Simulation summary

Calculations on Pd₁₄InSb (#123) with r2SCAN yield a theoretical E_g^SOC of 0.00 eV.
With r2SCAN, we obtain for HfTi₄Al (#65) a theoretical E_g^SOC of 0.00 eV.
With r2SCAN, we obtain for Sr2Ag2Sn (C2/c) a theoretical E_g^SOC of 0.00 eV.
Calculations on W₂Mo (#139) with r2SCAN yield a theoretical E_g^SOC of 0.00 eV.
Calculations on Sr₂UNpN₆ (#12) with r2SCAN yield a theoretical E_g^SOC of 0.00 eV.
With r2SCAN, we obtain for Mn₂Pt₄Cu₃ (#12) a theoretical E_g^SOC of 0.00 eV.
With r2SCAN, we obtain for MnAuAl (#123) a theoretical E_g^SOC of 0.00 eV.
Calculations on AgPtTe₄ (#10) with r²SCAN+rVV10 yield a theoretical E_g^SOC of 0.00 eV.
With HSE06, we obtain for Pd2IrSe2 (Ibam) a theoretical E_g^SOC of 0.00 eV.
With r2SCAN, we obtain for ScHfCuZn (#99) a theoretical E_g^SOC of 0.00 eV.
With r²SCAN+rVV10, we obtain for Mg₂In₂Bi₃ (#2) a theoretical E_g^SOC of 0.00 eV.
With r²SCAN+rVV10, we obtain for Sr₂GaSnAs (#11) a theoretical E_g^SOC of 0.00 eV.
Calculations on ordered Zr₀.₂₅Ti₀.₇₅Te₂ (#166) with HSE06 yield a theoretical E_g^SOC of 0.00 eV.
Calculations on Cs₃In₂Br₇ (#139) with HSE06 yield a theoretical E_g^SOC of 0.00 eV.
Calculations on CaPdSn₂ (#63) with r2SCAN yield a theoretical E_g^SOC of 0.00 eV.
With HSE06, we obtain for Pd3BiP (Imma) a theoretical E_g^SOC of 0.00 eV.
Calculations on Zr3NiPt2Ga2Al (Amm2) with r2SCAN yield a theoretical E_g^SOC of 0.00 eV.
With r²SCAN+rVV10, we obtain for Na2CeHfTe4 (P2/m) a theoretical E_g^SOC of 0.00 eV.
Calculations on Ce₂Pt₂Cd (#127) with r2SCAN yield a theoretical E_g^SOC of 0.00 eV.
With HSE06, we obtain for YTe (P63/mmc) a theoretical E_g^SOC of 0.00 eV. In the lab, YTe (Fm-3m) shows a band gap of 0 eV (a metal, no gap).
Calculations on NH₄AuBr₃ (#26) with HSE06 yield a theoretical E_g^SOC of 0.00 eV.
With r2SCAN, we obtain for Sc₉HfAl₂ (#123) a theoretical E_g^SOC of 0.00 eV.
Calculations on CmS (#225) with r2SCAN yield a theoretical E_g^SOC of 0.00 eV.
Calculations on BaZnP₁₄ (#62) with HSE06 yield a theoretical E_g^SOC of 1.80 eV.